HfTiMoCo [F-43m, No. 216], neutral Ti vacancy (VTi), supercell size: 32 atoms / v2-sregTM / density of states within about 0.4 eV of the Fermi level: 0.978 states/eV per atom / spin polarisation near the Fermi level: -7.74 % / net spin moment of the cell: 2.698 μB / largest spin moment on one atom: 0.550 μB
SnS2 [R-3m], Sc substituting for Sn (site 2 of 2), 1 in 12 / r²SCAN (remark: doubtful: the moment doesn't fit the electron count, so bands are partly filled on this k-mesh) / net spin moment of the cell: 0.858 μB / largest spin moment on one atom: 0.097 μB
HfZrTiS6, Cl-on-S substitution (ClS) (next to 2 Hf and 1 Zr) in a sheet, 3.33% Cl doping / TM / net spin moment of the cell: 1 μB / largest spin moment on one atom: 0.322 μB
HfMoAs [P31m, No. 157] / HSE12s / density of states within about 0.4 eV of the Fermi level: 0.314 states/eV per atom